Computed values

excess fluorine atom in a-W2N, mean over cells, no tunneling; PBEsol + harmonic transition-state theory on rescaled r²SCAN geometries and vibrations (remark: not checked against measurements; the glass itself settled at a site, which makes this unsure; a most stable site has a host atom moved to another place, and a lower one may have been missed; a cell of the glass isn't fully settled; leaves out a cell with no converged saddle; for H in metallic glasses such barriers are mostly above the measured ones; a learned potential made the glass; may be off by several orders of magnitude); log₁₀ D (D in m²/s) at 25 °C -56.1; log₁₀ D (D in m²/s) at 100 °C -46.2; log₁₀ D (D in m²/s) at 400 °C -28.7